When the (11-20) facet of trigonal YScAlN3 (yttrium scandium aluminum nitride) (space group P3m1) (slab thickness = 6.4 Å) is calculated with PBEsol, the electron affinity is 2.1 eV.
When the (010) surface of Si2As2O (space group Cmc21) (6.3 Å film) is calculated with PBEsol, the electron affinity is 4.1 eV.
When the (010) facet of orthorhombic CsRbCu2O4 (cesium rubidium copper oxide) (space group Amm2) (slab thickness = 7.6 Å) is calculated with rSCAN, the electron affinity is 3.4 eV.
When an atomically thin sheet of trigonal InGaS2 (indium gallium sulfide) (space group P-3m1) (4-layer stack) is calculated with PBE+D3(BJ), the electron affinity is 4.5 eV.
We ran HSE06@PBE on an atomically thin sheet of trigonal WSSe (space group P-3m1) (2-layer stack) and found that its electron affinity is 3.0 eV.
When the (11-20) facet of trigonal CdMnTe2 (cadmium manganese telluride) (space group P-3m1) (slab thickness = 4.1 Å) is calculated with LDA, the electron affinity is 5.0 eV.
We ran rVV10 on an atomically thin sheet of triclinic MnSb2F12 (space group P-1) (1 layer thick) and found that its electron affinity is 6.6 eV.
We ran PBE0@PBE on an atomically thin sheet of monoclinic BiSb3Se2Te4 (space group Cm) (2-layer stack) (remark: doubtful) and found that its electron affinity is 4.1 eV.
When the (11-20) facet of trigonal GaAlN2 (gallium aluminum nitride) (space group P3m1) (slab thickness = 6.3 Å) is calculated with PBEsol, the electron affinity is 3.6 eV.
We ran PBE on the (010) facet of monoclinic Li2GaAlO4 (lithium gallium aluminum oxide) (space group C2/m) (slab thickness = 7.1 Å) and found that its electron affinity is 3.1 eV.
When a sheet of 3R-MoS2 (space group R3m) (1 layer) is calculated with r2SCAN+rVV10, the electron affinity is 4.2 eV. Measurements on MoS2 (P63/mmc) find an electron affinity of 4 eV.
When the rhombohedral Ca2NI (11-20) surface (space group R-3m) (slab thickness = 5.6 Å) is calculated with PBE, the electron affinity is 2.5 eV.
When the rutile germanium dioxide (110) surface (space group P4_2/mnm) (slab thickness = 9.4 Å) is calculated with HSE06@PBE, the electron affinity is 6.0 eV.
When the orthorhombic In5NP3As (010) surface (space group Imm2) (slab thickness = 8.2 Å) is calculated with r2SCAN+D3(BJ), the electron affinity is 4.5 eV.
We ran HSE06@PBE on a sheet of As2S3 and found that its electron affinity is 3.5 eV.
When the (10-11) surface of α-Ga2O3 (space group R-3c) (8.4 Å film) is calculated with HSE06@PBE, the electron affinity is 5.3 eV. Experimentally, Ga2O3 (β) has an electron affinity of 4 eV (bulk).